DFT results

At the DFT-PBEsol level, tetragonal Ni2Pt (I4/mmm) shows a formation energy of 0.0 eV/atom.